When gaseous BMe3(OMe2) (name: (dimethyl ether)trimethylboron) is calculated with ωB97M-V//ωB97X-D3(BJ), the C 2p weight in the hole orbital created by vertical ionization is 59 %, the B 2p weight in the hole orbital created by vertical ionization is 15 %, the H 1s weight in the hole orbital created by vertical ionization is 14 %, the O 2p weight in the hole orbital created by vertical ionization is 7 % and the RMS radius of the orbital vacated by vertical ionization is 1.8 Å.